We ran DFT (LDA) on Nb3W4Mo (space group P4/mmm) (-3% uniaxial strain along [110]) and found that its DOS near E<sub>F</sub> (about ±0.2 eV) is 0.487 states/eV per atom.
When YTi<sub>2</sub>S<sub>4</sub>I (space group P4/mmm) is calculated with DFT (LDA), the DOS near E<sub>F</sub> (about ±0.2 eV) is 0.637 states/eV per atom.
When In<sub>5</sub>N<sub>2</sub>Sb<sub>3</sub> (space group Imm2) is calculated with DFT-PBEsol, the DOS near E<sub>F</sub> (about ±0.2 eV) is 0.272 states/eV per atom.
We ran r2SCAN-L on Co<sub>6</sub>PtPd (space group P4/mmm) and found that its DOS near E<sub>F</sub> (about ±0.2 eV) is 1.000 states/eV per atom, its spin polarization near the Fermi level is -72.01 % and its largest single-site spin moment (m<sub>max</sub>) is 1.842 Bohr magnetons.
We ran DFT-r2SCAN on ZrPt<sub>6</sub>Ag (space group P4/mmm) (-2.4% biaxial strain in the (001) plane) and found that its DOS near E<sub>F</sub> (about ±0.2 eV) is 0.768 states/eV per atom, its strain-induced change in total energy is 16.66 meV per atom and its mean biaxial stress (tension positive) is -7.566 GPa.
When FeCoGa (space group P3m1) (on the lattice of FeCoAl) is calculated with DFT (LDA), the DOS near E<sub>F</sub> (about ±0.2 eV) is 0.574 states/eV per atom, the spin polarization near the Fermi level is -9.74 % and the largest single-site spin moment (m<sub>max</sub>) is 2.508 Bohr magnetons.
We ran DFT-PBEsol on Fe3Pd5 (space group P4/mmm) and found that its DOS near E<sub>F</sub> (about ±0.2 eV) is 0.692 states/eV per atom, its spin polarization near the Fermi level is -53.96 % and its largest single-site spin moment (m<sub>max</sub>) is 3.003 Bohr magnetons.
We ran rVV10 on HgSnSeTe (space group Amm2) and found that its DOS near E<sub>F</sub> (about ±0.2 eV) is 0.437 states/eV per atom.
We ran DFT-r2SCAN on Co<sub>3</sub>AgAl<sub>3</sub> (space group I4mm) (on the lattice of Co3AgCu3) and found that its DOS near E<sub>F</sub> (about ±0.2 eV) is 0.514 states/eV per atom, its spin polarization near the Fermi level is -45.01 % and its largest single-site spin moment (m<sub>max</sub>) is 1.924 Bohr magnetons.
When Ge<sub>3</sub>C<sub>2</sub> (space group I-4m2) is calculated with vdW-DF-C09, the DOS near E<sub>F</sub> (about ±0.2 eV) is 0.261 states/eV per atom.
We ran MS-PBEl on Mg<sub>4</sub>Au<sub>3</sub>Sn (space group R-3m) and found that its DOS near E<sub>F</sub> (about ±0.2 eV) is 0.301 states/eV per atom.
We ran DFT (LDA) on Ta5W4Ni (space group P4/mmm) and found that its DOS near E<sub>F</sub> (about ±0.2 eV) is 0.848 states/eV per atom.
When Ta<sub>3</sub>Nb<sub>2</sub>Rh (space group P4/mmm) (+1.5% biaxial strain in the (001) plane) is calculated with GAM, the DOS near E<sub>F</sub> (about ±0.2 eV) is 0.881 states/eV per atom.
When an ultrathin sheet of NbS<sub>2</sub> (-1% uniaxial strain in its plane, at right angles to a shortest lattice vector) is calculated with DFT-r2SCAN, the DOS near E<sub>F</sub> (about ±0.2 eV) is 0.617 states/eV per atom, the strain-induced change in total energy is 0.993 meV per atom and the 2D uniaxial stress σ (positive in tension) is -0.860 N/m.
When In3S4 (space group Cmmm) (-3% uniaxial strain along [010]) is calculated with DFT-PBEsol, the DOS near E<sub>F</sub> (about ±0.2 eV) is 0.137 states/eV per atom and the uniaxial normal stress (compression negative) is -3.732 GPa.
We ran DFT-PBEsol on Ni3Sn-type Ni<sub>3</sub>In (+4.5% biaxial strain in the (0001) plane) and found that its DOS near E<sub>F</sub> (about ±0.2 eV) is 1.103 states/eV per atom, its spin polarization near the Fermi level is -23.95 %, its largest single-site spin moment (m<sub>max</sub>) is 0.134 Bohr magnetons, its strain-induced change in total energy is 38.45 meV per atom and its mean biaxial stress (tension positive) is 9.865 GPa.
We ran PBEsol+SOC on Ge-I and found that its DOS near E<sub>F</sub> (about ±0.2 eV) is 0.023 states/eV per atom.
When ZrNbC2 (space group P-6m2) (at 5 GPa) is calculated with DFT-PBEsol, the DOS near E<sub>F</sub> (about ±0.2 eV) is 0.486 states/eV per atom and the average Fermi velocity is 4.649 10⁵ m/s.
We ran DFT-HSE06 on ordered Pd<sub>4</sub>Te<sub>0.5</sub>Se<sub>0.5</sub> (space group C2) (-1% biaxial strain in the (001) plane) and found that its DOS near E<sub>F</sub> (about ±0.2 eV) is 0.484 states/eV per atom.
When Hf<sub>2</sub>S (space group P6<sub>3</sub>/mmc) is calculated with SCAN+rVV10 (remark: doubtful), the DOS near E<sub>F</sub> (about ±0.2 eV) is 0.434 states/eV per atom.
When In<sub>3</sub>Al<sub>2</sub>N<sub>4</sub>As (space group Imm2) is calculated with WC, the DOS near E<sub>F</sub> (about ±0.2 eV) is 0.084 states/eV per atom.
When NbSnPtS<sub>6</sub> (space group P3m1) is calculated with r2SCAN+rVV10, the DOS near E<sub>F</sub> (about ±0.2 eV) is 0.257 states/eV per atom.
When W<sub>4</sub>Mn<sub>3</sub> (space group R-3m) (on the lattice of W4Mo3) is calculated with DFT-PBEsol, the DOS near E<sub>F</sub> (about ±0.2 eV) is 0.830 states/eV per atom, the spin polarization near the Fermi level is 29.80 % and the largest single-site spin moment (m<sub>max</sub>) is 2.505 Bohr magnetons.
We ran AM05 on WMnFeGa (space group F-43m) and found that its DOS near E<sub>F</sub> (about ±0.2 eV) is 0.161 states/eV per atom and its average Fermi velocity is 3.119 10⁵ m/s.